monoclinic As4Se5 in P2_1/m was studied in PET-OMat-S+D3(BJ) (machine-learned potential), where its formation energy per atom equals 0.0 eV/atom.
Within PBEsol, In2B2PSb3 in R3m is found to have a formation energy per atom of 0.3 eV/atom.
Within r2SCAN, rhombohedral Ag4HgAs2 in R-3m is found to have a formation energy per atom of 0.2 eV/atom.
trigonal Ga3InPAs3 in P3m1 was studied in HSE06 (remark: doubtful: it includes the strain energy of another functional's geometry), where its formation energy per atom equals -0.4 eV/atom.
W2FePt9 in P4/mmm was studied in BEEF-vdW, where its formation energy per atom equals -0.1 eV/atom.
orthorhombic Pt4Ti2HfSb4 in Ama2 was studied in PBEsol (remark: doubtful: it relaxed to a cell whose proportions differ from the given one's by over 8%), where its formation energy per atom equals -0.8 eV/atom.
rhombohedral La2GeCl2 in R-3m was studied in r2SCAN (remark: doubtful: it includes the strain energy of another functional's geometry), where its formation energy per atom equals -2.0 eV/atom.
Within PBEsol, rhombohedral CdPbSSe in R-3m is found to have a formation energy per atom of -0.5 eV/atom.